Computed values

Calculations on AuCu2Al [P2_1/m] with PBEsol yield an atomic volume of 14 Å³ per atom.
With vdW-DF-cx, we obtain for Hf6Si2BC [C2/m] a density of states within about 0.2 eV of the Fermi energy of 0.546 states/eV per atom.
Calculations on Zr2WRu3Si3 [Amm2] (under biaxial strain of +1.5% in the (001) plane) with PBEsol yield a density of states within about 0.2 eV of the Fermi energy of 0.600 states/eV per atom, a strain energy of 7.377 meV/atom and an average in-plane normal stress (+ tensile, − compressive) of 5.085 GPa.
With PBEsol, we obtain for Ti2Ru2In [P4/mbm] (with the lattice vectors of Ti2Ni2In) a reflectivity at 589 nm of 61.35 %, an optical extinction coefficient at a wavelength of 589 nm of 3.844 and an index of refraction at 193 nm of 1.006.
With r2SCAN, we obtain for Cu3BiSe4 [I-42m] an atomic volume of 23 Å³ per atom.
Calculations on Pt2PbSi2 [P6_3/mmc] with LDA yield an atomic volume of 18 Å³ per atom.
Calculations on monoclinic NbTe2 [C2/m] with HSE06 yield a density of states within about 0.2 eV of the Fermi energy of 0.299 states/eV per atom.
Calculations on cadmium dolomite (Cd0.5Mg0.5CO3) with PBEsol yield a theoretical band gap Eg of 3.7 eV.
Calculations on ordered Sr2Ir2GaSi0.5Ge0.5 [I4mm] with PET-OMAD-S (machine-learned potential) yield a ΔHf of -0.6 eV/atom.
Calculations on SrWF6 [Fm-3m] with MS-B86bl yield a ΔHf of -2.7 eV/atom.
Calculations on Sc2BiSb [P3m1] (P3m1 ordered phase, 12% dissimilar pairs) with PBEsol yield a ΔHf of -0.9 eV/atom.
With PET-MAD-S 1.6 (machine-learned potential), we obtain for Y6Bi5S [C2/m] (remark: without LO-TO splitting) a maximum zone-center phonon frequency (no LO-TO splitting) of 190 cm^-1.